RPBE run on the Σ3 (111)[1-10] symmetric tilt grain boundary in fcc Ag, pulled along its normal at 0 K with the lateral lattice held, 12-site bicrystal 2.9 Å across at its narrowest with boundaries 14 Å apart (remark: not checked against measurements; too small to tell from the scatter between runs) finished: change in the ideal tensile strength from the perfect crystal's (that being pulled the same way in its smallest cell) = 0.5 %